Calculated properties

formula & symmetry & system & theory & remark & result \\
\hline
MnSe$_{2}$O$_{5}$ & C2/c, #15 & (0 0 1) slab, 10.2-Å-thick slab & r²SCAN & - & net magnetic moment μ 0.62 μB/atom \\
Ru$_{2}$ScKO$_{6}$ & Imm2, #44 & - & GGA-PBEsol & doubtful & volume 11.1 Å3/atom \\
BiFeSc$_{4}$ & C2/c, #15 & (0 0 1) slab, 7.7-Å-thick slab & mBEEF & - & calculated bandgap energy 0.00 eV \\
cubic double perovskite strontium aluminum niobate & - & nickel on the niobium site, sublattice concentration 1/4 & r²SCAN & doubtful & net μ$_{spin}$ per cell 0.331 μB; maximum local spin moment 0.030 μB \\
AlCuCe & P$\bar{6}$2m, #189 & (10$\bar{1}$0) slab, 5.9-Å-thick slab & PBEsol+SOC & - & workfunction 2.74 eV \\
In$_{2}$CdCu$_{2}$Se$_{5}$ & Cm, #8 & (0 1 0) slab, 6.2-Å-thick slab & HSE12 & - & calculated minimum direct energy gap 0.653 eV \\
ZnNi$_{2}$SrF$_{8}$ & Cmmm, #65 & oxygen on the fluorine site (next to 2 Ni and 1 Zn), sublattice concentration 1/32 & DSH & - & calculated widest band gap in the vicinity of the Fermi level 7.981 eV; calculated HOMO-LUMO gap 7.981 eV; net μ$_{spin}$ per cell 17 μB; maximum local spin moment 1.879 μB \\
InAl4BP6 & Cm & - & MACE-MPA-0 (machine-learned potential) & - & polycrystalline transverse sound velocity 3.722 km s⁻¹; Debye temperature derived from elastic moduli 455.3 K \\